Computed values

r²SCAN predicts that the Al(Rh) (q = 0) defect in Hf₂RhAl₃ intermetallic (R3̄m) (periodic cell with 24 atoms) has a density of states within about 0.4 eV of the Fermi energy of 0.660 states/eV per atom. WC predicts that Mg₁₄YSn intermetallic (P6̄m2) has a density of states within about 0.4 eV of the Fermi energy of 0.523 states/eV per atom. GGA-PBEsol gives TaCu₂Al intermetallic (P4mm) a density of states within about 0.4 eV of the Fermi energy of 0.380 states/eV per atom. r2SCAN+rVV10 predicts that a neutral Pt-on-Ga antisite in Sr3PtGa3Ge2 (P31m) (27-atom cell) has a density of states within about 0.4 eV of the Fermi energy of 0.412 states/eV per atom. MS-B86bl gives the v(Hf) (q = 0) defect (site 3 of 3) in Hf3 S4 Te2 (P3m1) (periodic cell with 36 atoms) (remark: doubtful: the cell, or its vacuum, may be too small for this result) a density of states within about 0.4 eV of the Fermi energy of 0.217 states/eV per atom. HSE06 gives the v(Y) (q = 0) defect in YTaAl intermetallic (P4/nmm) (periodic cell with 24 atoms) a density of states within about 0.4 eV of the Fermi energy of 0.590 states/eV per atom. r²SCAN gives a neutral H interstitial in Rh3Al4 (R-3m) (28-atom cell) a density of states within about 0.4 eV of the Fermi energy of 0.367 states/eV per atom. optB88-vdW gives H substituting for N (next to 2 W and 3 Zr) in ZrWN2 (P-6m2) (1 in 16) a density of states within about 0.4 eV of the Fermi energy of 0.362 states/eV per atom.